DFT-HSE06 predicts that a C vacancy near the SiO2-covered polar faces of 4H-SiC (in 4H-SiC, 5.8 Å from interface 2 on the C face (000-1) facing SiO2, bonded to 4 Si) (remark: one site in one model; a metastable level; this method missed its lab check; includes rebonding) has a vertical transition level for charge -1 to -2 above the VBM of 4H-SiC of 3.31 eV, a Franck-Condon shift in the final state of the -1 → -2 charge transition of 0.64 eV, a vertical transition level for charge -2 to -1 above the VBM of 4H-SiC of 2.12 eV, a Franck-Condon shift in the final state of the -2 → -1 charge transition of 0.54 eV and a mass-weighted atomic displacement on charge capture or emission, ΔQ (-1/-2) of 2.8 amu^½ Å. r2SCAN ΔSCF on r2SCAN+rVV10 geometries gives a C atom (in CF; bonded to F, and to 4 Mo of the surface) of reacted CF2 (split into CF (on Mo) and F (on Mo)) on clean Mo(110) surface (surface coverage 0.89 nm⁻²) (remark: its lab check passed, but had no case like this; other products may be lower) a C 1s BE (vs. EF, one-point calibration to experiment) of 284.34 eV. ωB97M-V//ωB97X-D3(BJ) gives the gas-phase dissociation OsO⁻ → Os + O⁻ (remark: not checked against measurements) a 0 K dissociation energy of 5.34 eV. r2SCAN ΔSCF on r2SCAN+rVV10 geometries gives a C atom (in C5H7O2; bonded to O and 2 C; one of 2 alike) of reacted acetylacetone (enol) (split into C5H7O2 (on Hf) and H (on N)) on aminated m-HfO2(001) with 3.8 bridging NH2/nm² and 3.8 bridging OH/nm² (surface coverage 0.95 nm⁻²) (remark: not checked against measurements; the surface is metastable, as it has a lower form; other products may be lower; less sure, as electrons probably drifted into a level that the hole pulls down) a C 1s BE relative to C coordinated to O and 2 C in acetylacetone vapor (1.25, 1.43 and 1.50 Å from the adjacent heavy atoms) of -0.99 eV and a final-state (screening) part of the C 1s shift (relative to C bonded to O and 2 C in gaseous Hacac, 1.25, 1.43 and 1.50 Å from its heavy neighbours) of -1.68 eV. optB88-vdW//rev-vdW-DF2 predicts that the dissociation step *CH3CH → *CH3 + *CH on the (110) facet of W (remark: not checked against measurements) has a reaction energy with each species adsorbed separately of -0.97 eV. ωB97M-V//ωB97X-D3(BJ) predicts that the gas-phase dissociative ionization e⁻ + InMe2Ph → InMePh + CH3⁺ + 2 e⁻ (remark: not checked against measurements) has a thermodynamic energy threshold E_thr at 0 K of 12.52 eV. a mean-field microkinetic model on RPBE//rev-vdW-DF2 (worse than guessing on published processes) predicts that thermal ALD of Al3Sc on Al/Sc-terminated Al3Sc(111) from ScCl3, then Al(C2H5)3 (doses: 10 Pa for 2 s then 100 Pa for 10 s, with 5 s purges) (remark: this model missed its lab check; no growth of Al3Sc; that may be false, as this functional puts deposition too far uphill; not yet steady) has a net Al growth per cycle at 200 °C of 0.00 atoms/nm², a net Sc growth per cycle at 200 °C of 0.0074 atoms/nm², a net Al growth per cycle at 300 °C of 0.030 atoms/nm², a net Sc growth per cycle at 300 °C of 0.0099 atoms/nm², a net Al growth per cycle at 400 °C of 0.050 atoms/nm² and a net Sc growth per cycle at 400 °C of 0.024 atoms/nm². r2SCAN ΔSCF on r2SCAN+rVV10 geometries predicts that a Se atom (bonded to 2 Ni and 2 Al of the surface) of reacted H2Se (split into Se (on Al and Ni) and 2 × H (on Ni)) on bare NiAl(110) (coverage 1.08 per nm²) (remark: its lab check passed, but had no case like this; its calibration, in a metal, may not carry over; other products may be lower) has a Se 3d5/2 BE (vs. EF, one-point calibration to experiment) of 53.99 eV. DFT-r2SCAN gives an O atom (bonded to 1 Ga and 2 Zn; to 2 Ga and 2 Zn without the defect; 1.70 Å from the defect) at an O vacancy holding one H (charge +1; as H on metal; the missing O was bonded to 1 Ga and 2 Zn; nearest metals Ga at 1.9 Å, Zn at 2.1 Å, Zn at 2.2 Å, Zn at 3.0 Å and Ga at 3.0 Å) in InGaZnO4 (amorphous, low density, 5.24 g/cm³) (remark: such values missed their lab check; a learned potential made the glass; includes a lasting rearrangement of the glass; the sign means little, as η is near 1) a ¹⁷O quadrupole coupling constant (C_Q) of 4.32 MHz and an electric field gradient asymmetry parameter of 0.94. RPBE//r2SCAN+rVV10 predicts that the reaction HfCp(OMe)3 → Hf(C5H5)(OMe)2* + OMe* (HfCp(OMe)3 = (cyclopentadienyl)trimethoxohafnium) on clean Ru(0001) surface (1.01 nm² supercell) (remark: r2SCAN+rVV10 missed its lab check on barriers) has an Ea from the adsorbed state of 0.34 eV and a transition-state level, with the zero of energy at the separated reactants of 0.71 eV. RPBE//r2SCAN+rVV10 predicts that the etch step (*Si)2SiF2 + HF(g) → (*Si)SiF3 + *SiH (HF breaking the Si-Si back bond; once the site has reacted with 1 F2) on Si(111), with one F on each top Si atom (1.15 nm² cell) (remark: not checked against measurements; an adsorbed atom starts beneath the surface) has a pre-reaction adsorption energy, negative for a bound state of 0.10 eV and an energy of reaction at the most stable site found, referenced to the separated reactants of -0.74 eV. r2SCAN+rVV10 gives the etch step *AlF + HF(g) → *AlF-F + H (on 1 N) (HF splitting its H-F bond) on AlN(10-10) surface passivated with one fluorine atom on every top-layer aluminum and one hydrogen atom on every top-layer nitrogen (0.93 nm² surface cell) (remark: the saddle covers only a later part of the step; charges from the smooth valence density) an overall Bader (AIM) charge on the atoms of gas-phase origin at the TS geometry of -0.14 e. r2SCAN+rVV10 predicts that a NaCl-type MgO–BeO superlattice with (110) orientation (3 and 1 cation planes in turn, stress-free, space group Pm, pseudocubic axes a ≤ b) (remark: not checked against measurements; from finite fields, so perhaps 2-3% low) has an optical dielectric constant ε_opt (E ∥ a) of 2.91, an ε^∞_bb of 2.91 and a c-axis electronic dielectric constant of 2.93. r2SCAN+rVV10 gives one HF molecule in amorphous BN with sp² bonding (TS geometry at one supercell's bottleneck, centred 1.84 Å from the nearest atom of the empty host, with a closest H–N contact of 1.88 Å) (remark: the glass is a bond-switching model; for the intact gas, which may also react with the glass; the gas reacts beyond the saddle) a harmonic wavenumber ν̃ of the highest-frequency guest mode in a rigid glass matrix of 3260 cm^-1, a 2nd highest harmonic eigenfrequency of the guest with the glass immobilised of 910 cm^-1, a 3rd highest harmonic frequency of the guest (host atoms fixed) of 490 cm^-1, a harmonic vibrational frequency of the guest's 4th highest mode with the glass atoms frozen of 310 cm^-1 and a harmonic vibrational frequency of the guest's 5th highest mode with the glass atoms frozen of 140 cm^-1. PBEsol on rescaled r2SCAN geometries gives a free-standing [0001] nanowire (d = 0.56 nm) of hexagonal Pd2Si [No. 189] (wire stoichiometry Pd4Si2, 6 atoms in the 1D unit cell, temperature 300 K, axial current flow) (remark: not checked against measurements; partly reconstructed from the ideal cut) a G_ball of 4.51 G₀, an area-specific ballistic conductance G_bal/A of 1.46 ×10¹⁵ S/m², a bulk-normalized ballistic conductance per area of 3.06 and a σ/σ_bulk (same constant τ) of 4.24. LAK on r2SCAN+rVV10 geometries gives hexagonal 2H-MoSe2 (P63/mmc) with Mo sites 3.12% occupied by Nb (5.0×10²⁰ dopants/cm³) (neutral dopants periodically arranged in the layered bulk, cell fixed to the undoped r2SCAN+rVV10 one, spin-orbit interaction omitted) (remark: not checked against measurements) a Fermi level position below the VBM in a rigid-band model of the undoped host with the same number of holes of 0.244 eV and a density of states at the Fermi energy for a rigid-band model of the pristine host with equal hole density of 3.2e+21 per eV per cm³.